Computed values

Crystal; Space group; Case; Method; Remark; Result
AgRbCsSb; Ama2; -; r²SCAN; -; longest distance from Ag to its first shell of neighbours 2.698 Å
MgCd2Zn3Se6; Pmm2; -; PET-OMAD-S+D3(BJ) (machine-learned potential); -; energy of formation -0.65 eV/atom
La2Ge2Se; R-3m; +1.5% shear strain between [0001] and [11-20]; PET-OMat-S (machine-learned potential); without LO-TO splitting; top optical phonon 201 cm-1
ordered TlAuSe1.5S0.5; Amm2; +2.4% uniaxial strain along [010]; HSE06; doubtful; calculated band gap 0.42 eV
SnAlO3; P-31m; -; SCAN; doubtful: it includes the strain energy of another functional's geometry; energy of formation -2.43 eV/atom
Au2BaP4; Fddd; -; PET-MAD-S 1.6 (machine-learned potential); -; lowest optical phonon at the zone centre (negative if imaginary) 15.68 cm⁻¹
Pt2Ti2GeC; R3m; -; r²SCAN; -; "density 9.892 g/cm³; mean distance to the nearest neighbour 2.404 Å; lattice constant a 4.074 Å; lattice constant c 19.99 Å; mean distance from the C site to its 4 nearest neighbours 2.474 Å"
AuPt3Mg4Sb4; P-43m; -; r²SCAN; doubtful; "density of states within about 0.4 eV of the Fermi level 0.286 states/eV per atom; energy of mixing from MgPtSb and MgAuSb in the F-43m structure -24.59 meV/atom"
InAg2Au2; C2/m; -; r²SCAN; -; volume 18.2 Å³/atom
SnB2ZrS3O3; P1; -; HSE06; -; "calculated smallest direct gap 3.109 eV; hole mass (harmonic mean over directions) 1.319 m_e; shear modulus (Hill average) 18.70 GPa; Young's modulus (Hill average) 48.43 GPa; Poisson's ratio (Hill average) 0.295; longitudinal speed of sound in a polycrystal 4.337 km/s"
ordered Hg0.5Zn0.5Se0.5Te0.5; P3m1; -; PBEsol; -; volume 28.2 Å³/atom
Ca2SCl2; P-3m1; -; rev-vdW-DF2; -; energy of formation -2.49 eV/atom
ordered Zr4Hf0.5Ti0.5Ga; I4/mmm; -; r²SCAN; -; "density 7.116 g/cm³; mean distance to the nearest neighbour 3.025 Å; lattice constant a 4.435 Å; lattice constant c 26.00 Å; mean distance from Ti to its 12 nearest neighbours 3.117 Å; mean distance from Hf to its 12 nearest neighbours 3.117 Å"
In2GaN3; P3m1; -; r²SCAN; -; volume 14.2 Å³/atom
WNbSSe3; P3m1; -1.6% biaxial strain in the (0001) plane; GFN1-xTB (tight binding); doubtful: it relaxed to a cell whose proportions differ from the given one's by over 8%; lowest optical phonon at the zone centre (negative if imaginary) 15.09 cm⁻¹
Ga4BP5; I-4m2; -; r²SCAN; -; energy of formation -0.38 eV/atom